Calculated properties

| Compound | Symmetry | System | Functional | Remark | Result |
|---|---|---|---|---|---|
| SrAg2GaS4 | - | (100) film, about 10 Å thick (on the ordered crystal's own axes), with Te for the outermost S | GGA-PBEsol | - | mean distance to the nearest neighbour 2.465 Å; height between the outermost atoms 10.24 Å; distance from a replaced site to the nearest atom of the rest of the film 2.592 Å |
| hexagonal MoVN2 | P-6m2, no. 187 | Ta_V, substitution level 1/9 | GGA-PBEsol | - | density of states within about 0.4 eV of the Fermi level 0.446 states/eV per atom |
| tetragonal Pt2BaAs2 | I4/mmm, no. 139 | - | MACE-MPA-0 (machine-learned potential) | - | formation energy -0.77 eV per atom |
| LaH2Cl | - | V_Cl (q = 0) in a sheet, cell size N_atoms = 72 | HSE06 hybrid DFT | - | theoretical widest gap near the Fermi level 1.892 eV; theoretical gap between filled and empty levels 1.098 eV; net spin moment of the cell 1 μB; largest spin moment on one atom 0.050 μB |
| orthorhombic CoErSi2(001) slab | Cmcm, no. 63 | 3.9 Å slab | PBEsol+SOC | - | density of states within about 0.2 eV of the Fermi level 2.356 states/eV per atom; largest spin moment on one atom 2.287 μB; largest orbital moment on one atom, in size 3.292 μB |
| tetragonal ZnNiIrNb | I-4m2, no. 119 | Pt_Ni, substitution level 1/8 | r2SCAN meta-GGA | - | lattice constant a 3.913 Å; lattice constant c 7.350 Å; mean distance from the doped site to its 12 nearest neighbours 2.746 Å; change in volume per atom 1.103 % |
| Ga2B3P5 | Imm2 | neutral P vacancy (next to 3 B), 30-atom cell, from the pure elements | HSE06 hybrid DFT | doubtful: it includes the strain energy of another functional's geometry | formation energy 3.63 eV |
| monoclinic Pt2Nb2S7Br | Cm, no. 8 | dopants on mutually distant sites | rVV10 | - | interaction energy of the pair (negative for attraction) 0.873 eV |
| Ba2LaNbO6 | R-3 | neutral Ba vacancy, 30-atom cell | DD-r2SCANH | - | theoretical widest gap near the Fermi level 5.296 eV; theoretical gap between filled and empty levels 5.296 eV |
| Hf4AuC2S | P-6m2 | - | MS-B86bl | - | density of states within about 0.4 eV of the Fermi level 0.410 states/eV per atom |
| orthorhombic SnPb2S3(001) slab | Immm, no. 71 | 18.6 Å slab | DFT-LDA | - | theoretical band gap 0.00 eV |
| TaTi3Ru4 | Im-3m | - | RPA@r2SCAN | - | formation energy -0.70 eV per atom |
| orthorhombic NiPtCo4 | Pmm2, no. 25 | V_Co (q = 0) (next to 11 Co and 1 Ni), cell size N_atoms = 36 | BEEF-vdW | - | density of states within about 0.4 eV of the Fermi level 1.106 states/eV per atom; spin polarisation near the Fermi level -63.91 %; net spin moment of the cell 44.92 μB; largest spin moment on one atom 1.787 μB |
| orthorhombic In3Zn4Sr2Ge | C222, no. 21 | - | r2SCAN+SOC | - | density of states within about 0.4 eV of the Fermi level 0.359 states/eV per atom |
| Fe2GaAl | Fm-3m | neutral Fe-on-Al antisite, 32-atom cell, from the pure elements | MACE-MPA-0 (machine-learned potential) | - | formation energy 0.33 eV |
| cubic ReRb2Cl6 | Fm-3m, no. 225 | - | vdW-DF-cx | not the ground state | theoretical widest gap near the Fermi level 0.843 eV; theoretical gap between filled and empty levels 0.843 eV |
| orthorhombic Cu9Ag(110) slab | Pmmm, no. 47 | 6.3 Å slab | WC | - | work function 4.75 eV |
| SnSb3 | R-3m | Al substituting for Sb, 1 in 24 | r2SCAN meta-GGA | - | lattice constant a 8.609 Å; lattice constant c 11.27 Å; mean distance from the doped site to its 6 nearest neighbours 2.998 Å; change in volume per atom -2.623 % |
| monoclinic SnCu2Pd2 | C2/m, no. 12 | - | SOGGA | - | density of states within about 0.4 eV of the Fermi level 0.407 states/eV per atom |
| hexagonal BiBaLi(11-20) slab | P63/mmc, no. 194 | 9.9 Å slab | GGA-PBEsol | - | ionization potential 3.10 eV |
| monoclinic ordered FrBr0.4I0.6(110) slab | C2/m, no. 12 | 20.3 Å slab | GGA-PBEsol | - | surface energy 0.18 J/m² |
| tetragonal Rh2Ba3O7 | I4/mmm, no. 139 | V_Ba (q = 0) (12-fold site), 24-atom supercell, referenced to the pure elements | HSE06 hybrid DFT | doubtful: it includes the strain energy of another functional's geometry | formation energy 7.90 eV |
| angelellite (Fe4As2O11) | P-1 | neutral Fe vacancy (site 2 of 2), 34-atom cell | HSE06 hybrid DFT | not the ground state | mean outward shift of the defect site's first shell of neighbours 0.146 Å; largest shift of a host atom 0.234 Å |
| monoclinic Cu4Pd | C2/m, no. 12 | - | r2SCAN+rVV10 | - | density of states within about 0.4 eV of the Fermi level 0.305 states/eV per atom |